We ran r²SCAN on Fe9Co2Ni (P4/mmm) (remark: without LO-TO splitting) and found that its highest zone-center phonon frequency is 319 cm-1.

When SrSc2HfO6 (R-3) is calculated with r²SCAN, the bulk modulus is 143 GPa.

We ran AM05 on CuAsSe4 (I-4) and found that its density of states within about 0.2 eV of the Fermi level is 0.709 states/eV per atom.

We ran v2-sregTM on LiS8 (Cm) (at 1.5 GPa) and found that its computed band gap is 0.00 eV.